Computed values

Sc6Ru5Ag (Immm) | r2SCAN meta-GGA | DOS within ~0.4 eV of E_F 0.557 states/eV per atom
CuBa2O3 (Immm, orthorhombic), Cu-site Mo, sublattice concentration 1/5 | HSE06 hybrid DFT | DOS within ~0.4 eV of E_F 0.056 states/eV per atom
Ga3CuBa2Ge4 (P-4m2, tetragonal) | GGA-PBEsol | bulk elastic modulus 61 GPa
CdSr2O3 (Immm, orthorhombic) | GGA-PBEsol | E_form -2.22 eV atom⁻¹
Sn3Ca4GeN8 (R-3m, rhombohedral) | DD-RSH-CAM | computed width of the largest electronic gap close to E_F 2.768 eV | computed energy gap between occupied and unoccupied states 2.768 eV
SnZnIrSr (R3m, rhombohedral), Sn-site Pb, sublattice concentration 1/8 | r²SCAN+rVV10 | DOS within ~0.4 eV of E_F 0.415 states/eV per atom
CoHf2N2(001) slab (I4/mmm, tetragonal), slab thickness = 5.8 Å | PET-OMat-S (machine-learned potential) | γ_surf 1.31 J m⁻²
famatinite-type In0.25Ga0.75P, In-site Cd, sublattice concentration 1/4 | r2SCAN meta-GGA | substitutional energy 1.18 eV